Calculated properties

| crystal | system | functional | remark | result |
|---|---|---|---|---|
| otherwise H-covered Si(001)-2×1 | reaction SiH2Cl2(g) → SiHCl2* + H* (dissociative adsorption) at the two atoms of one dimer (bare Si and bare Si), 2.36 nm² cell | HSE06-D3(BJ)//r²SCAN+rVV10 with a CCSD(T) cluster correction | not checked against measurements | ΔE_ads before reaction (negative if bound) -0.30 eV; product energy referenced to the separated reactants -2.48 eV |
| α-cristobalite SiO₂(101) surface with 4.9 single silanols/nm² | etch step (*O)Si(OH)3 + H2O(g) → *OH + Si(OH)4(g) (H2O breaking the last Si-O back bond, with a neighbouring group of the surface as the proton's relay; once the site has reacted with 2 H2O), cell area 1.63 nm² | HSE06-D3(BJ)//r²SCAN+rVV10 with a CCSD(T) cluster correction | not checked against measurements | energy of adsorption before reaction (negative = favourable) -0.65 eV; energy of reaction for infinitely separated reactants and products 0.84 eV; ΔE (separated reactants → adsorbed products) -0.35 eV; desorption energy E_des of the volatile product 1.19 eV |